Calculated properties

We ran harmonic transition-state theory on optB88-vdW//rev-vdW-DF2 on the PH3* → PH2* + H* step on the Ni-terminated δ-Ni2Si(100) slab (axes b < a < c) (remark: the same calculation in rev-vdW-DF2 missed its lab check on barriers) and found that its log10 of the forward rate constant in s⁻¹ at 200 °C is 10.4, its log10 of the forward rate constant in s⁻¹ at 300 °C is 10.7, its log10 of the forward rate constant in s⁻¹ at 400 °C is 10.9, its common logarithm of the rate constant of the back reaction in s⁻¹ per site, at 300 °C and unit coverages is 8.6 and its log10 of the reaction probability per gas-surface collision at 300 °C is 0.0.
We ran detailed balance with unit sticking on RPBE//rev-vdW-DF2 on WOF4 adsorbed on W(110) (remark: the same calculation in rev-vdW-DF2 missed its lab check on binding energies) and found that its log10(k_des/s⁻¹) at 200 °C is 2.7, its log10(k_des/s⁻¹) at 300 °C is 5.2 and its log10(k_des/s⁻¹) at 400 °C is 7.0.
When B on Si's site next to C on N's site in beta-Si3N4 (P63/m) (charge +2, C1 symmetry, local vibrational mode: the 3rd highest of 3) is calculated with HSE06 at r²SCAN's lattice (remark: may lie within the host's longitudinal optical band), the harmonic vibrational frequency is 1154 1/cm.
We ran PBEsol on rescaled r²SCAN geometries on (111) cleavage through a layer of substitutional Bi on Si sites in cubic Si (Fd-3m, #227) (bismuth sheet concentration 1.95/nm², equivalent to 1 in every 4 primitive planar cells, neutral supercell, split at an interlayer distance of 2.36 Å) (remark: not checked against measurements; may be of another magnetic state) and found that its change in rigid work of separation per Bi atom relative to the pure crystal is -1.67 eV, its σ_max of the rigid traction–separation curve (estimated at the r²SCAN peak position) is 18.3 GPa and its relative change in peak traction compared with the pure crystal, estimated at the r2SCAN peak opening is -14.6 %.
We ran rev-vdW-DF2 on O in place of one Pt atom 4.6 Å below the Pt(111) surface (O relaxes off the site) and found that its height of the oxygen atom over the uppermost atoms of the pristine surface is -4.10 Å, its off-site displacement of O is 1.30 Å, its shortest O–Pt distance is 2.00 Å, its atoms-in-molecules (AIM) charge of oxygen is -0.67 e and its max. host atom displacement is 0.27 Å.
When the gas-phase reaction Ag(hfac) → Ag + hfac (hfac: hexafluoroacetylacetonato) is calculated with a collision-limit estimate on ωB97M(2)//PBE0-D3(BJ) (remark: not checked against measurements), the log10 k∞ (s⁻¹), upper bound, 200 °C is -14.6, the log10 k∞ (s⁻¹), upper bound, 300 °C is -9.0 and the log10 k∞ (s⁻¹), upper bound, 400 °C is -5.1.
When the first transition state in the aqueous cleavage of the B-O bond of [B(OH)3-OSiH3]⁻ (a cluster model of borosilicate glass) by HF2⁻ (3 further explicit waters, etchant at 1 mol/L, dissociative path; at this point: B-O breaks and H transfer) is calculated with B3LYP-D4/C-PCM (remark: continuum solvation is poor at so high a charge), the B–O_LG distance (LG: leaving group) is 1.837 Å and the imag. freq. (abs. value) is 299 1/cm.
We ran RPBE on r²SCAN geometries on substitutional P on the W site in amorphous W2N (avg. over sites) (remark: not checked against measurements; a learned potential made the glass; some hops end in hardly any well; only 2 sites gave a value; sites were chosen for an easy hop of the host's atom) and found that its Em into a neighbouring V_W is 1.49 eV.
When an N atom (bonded to 2 Si and 2 Ni of the surface) of adsorbed atomic N on clean NiSi(010) (Pnma setting, b the shortest axis) (adsorbed at an areal density of 0.89/nm²) is calculated with r²SCAN ΔSCF on r²SCAN+rVV10 geometries (remark: its lab check passed, but had no case like this; the thin slab distorts; the surface is metastable, as it has a lower form), the N 1s XPS peak position on a Fermi-referenced binding-energy scale calibrated with one measured line is 396.60 eV.
We ran LAK on r²SCAN geometries on an O atom (bonded to 2 In and 1 Ga at 1.84 to 2.16 Å) in low-density amorphous InGaZnO4 (5.53 g/cm³) (quenched structure 2, no defects) (remark: such values missed their lab check; a learned potential made the glass; the sign means little, as η is near 1) and found that its ¹⁷O quadrupolar coupling constant C_Q is 4.12 MHz.
We ran harmonic transition-state theory on optB88-vdW//rev-vdW-DF2 on SiH3OC(CH3)(CHC(CH3)(O))* → acac* + SiH3* on Ni(111) (acac: acetylacetonate) (remark: the same calculation in rev-vdW-DF2 missed its lab check on barriers; a lower, chelated state may have been missed; the path may rise further; it probably has a faster way to split; only an estimate, as no saddle converged) and found that its log10 of the forward rate constant in s⁻¹ at 200 °C is 10.0, its log10 of the forward rate constant in s⁻¹ at 300 °C is 10.3 and its log10 of the forward rate constant in s⁻¹ at 400 °C is 10.6.
When the band of the antisymmetric C-H stretch of CH2 bonded to C and N (2 modes per cell) at the reacting site after the step O-H* + Hf(NEtMe)4 → O-Hf(NEtMe)3* + HNEtMe on amorphous SiO2 with 4.1 OH/nm² (A_cell = 1.5 nm²) is calculated with r²SCAN+rVV10 (remark: such values missed their lab check in r2SCAN+rVV10; one small patch, and a learned potential made the glass; the product may have lower forms), the lowest harmonic frequency in the band is 2961 1/cm and the ν̃_harm of the band's highest-wavenumber component is 2966 1/cm.